First-principles data

[HSE06 (relaxed in HSE06)] interstitial O in amorphous InGaZnO4 of low density (4.75 g/cm³) (remark: a learned potential made the glass; not checked against measurements, and a related check on crystals missed): standard deviation over sites of the transition level (0/-2) = 0.19 eV, standard deviation over sites of the transition level (0/-1) = 0.32 eV, standard deviation over sites of the transition level above valence band (0/-2) = 0.24 eV, standard deviation over sites of the transition level above valence band (0/-1) = 0.35 eV, standard deviation over sites of the transition level (-1/-2) = 0.28 eV, standard deviation over sites of the transition level above valence band (-1/-2) = 0.31 eV
[r²SCAN] interstitial H in non-crystalline In-Zn oxide of metal ratio In:Zn = 1:1 (remark: a learned potential made the glass; not checked against measurements; the RPA puts such levels lower in energy; some of its traps are shallow in r2SCAN, and may ionise in a larger cell): standard deviation over sites of the transition level (+1/-1) = 0.25 eV, standard deviation over sites of the transition level (+1/-1, after any downhill hop at each charge) = 0.25 eV, standard deviation over sites of the transition level (+1/-1, counting only the hydride at -1) = 0.18 eV
[r²SCAN] N_O in amorphous In-Ga-Zn-O (In:Ga:Zn = 2:3:1) (remark: a learned potential made the glass; not checked against measurements, and a related check on crystals missed): standard deviation over sites of the transition level (+1/-1) = 0.25 eV, standard deviation over sites of the transition level above valence band (+1/-1) = 0.24 eV
[HSE06] O_i in a-In-Ga-Zn-O (In:Ga:Zn = 2:1:1) (remark: a learned potential made the glass; not checked against measurements, and a related check on crystals missed): standard deviation over sites of the transition level (0/-2) = 0.21 eV, standard deviation over sites of the transition level above valence band (0/-2) = 0.20 eV
[HSE06 (relaxed in HSE06)] Cl_O in amorphous In-Ga-Zn-O (In:Ga:Zn = 3:2:1) (remark: a learned potential made the glass; not checked against measurements; some of its traps are shallow in r2SCAN, and may ionise in a larger cell): standard deviation over sites of the transition level (+1/-1) = 0.34 eV
[HSE06] O vacancy binding two H atoms in amorphous In-Ga-Zn-O (In:Ga:Zn = 3:1:2) (remark: a learned potential made the glass; not checked against measurements; the RPA puts such levels lower in energy): standard deviation over sites of the transition level (+2/0) = 0.20 eV, standard deviation over sites of the transition level (+2/0, after any downhill hop at each charge) = 0.21 eV
[HSE06 (relaxed in HSE06)] O vacancy occupied by a single H atom in amorphous In-Ga-Zn-O (In:Ga:Zn = 3:1:1) (remark: a learned potential made the glass; not checked against measurements; the RPA puts such levels lower in energy; leaves out sites that trap nothing; some of its traps are shallow in r2SCAN, and may ionise in a larger cell): standard deviation over sites of the transition level (+1/-1) = 0.34 eV, standard deviation over sites of the transition level (+1/-1, after any downhill hop at each charge) = 0.30 eV
[HISS] interstitial H in amorphous In-Ga oxide (In:Ga = 2:1) (remark: a learned potential made the glass; not checked against measurements): standard deviation over sites of the transition level (+1/-1, counting only the hydride at -1) = 0.24 eV
[DD-PBE0] an O vacancy in amorphous In-Zn oxide (In:Zn = 5:1) (remark: a learned potential made the glass; not checked against measurements; leaves out sites that trap nothing; some of its traps are shallow in r2SCAN, and may ionise in a larger cell): standard deviation over sites of the transition level (+2/0) = 0.51 eV, standard deviation over sites of the transition level (+2/0, after any downhill hop at each charge) = 0.41 eV, standard deviation over sites of the transition level (+2/0, with both charges kept at one site) = 0.44 eV
[HSE06] interstitial H in non-crystalline In-Ga oxide of metal ratio In:Ga = 1:1 (remark: a learned potential made the glass; not checked against measurements; the RPA puts such levels lower in energy): standard deviation over sites of the transition level (+1/-1, counting only the hydride at -1) = 0.16 eV
[HSE06 (relaxed in HSE06)] O vacancy occupied by a single H atom in amorphous In-Ga-Zn-O (In:Ga:Zn = 5:1:3) (remark: a learned potential made the glass; not checked against measurements; the RPA puts such levels lower in energy; leaves out sites that trap nothing; some of its traps are shallow in r2SCAN, and may ionise in a larger cell): standard deviation over sites of the transition level (+1/-1) = 0.25 eV, standard deviation over sites of the transition level (+1/-1, after any downhill hop at each charge) = 0.28 eV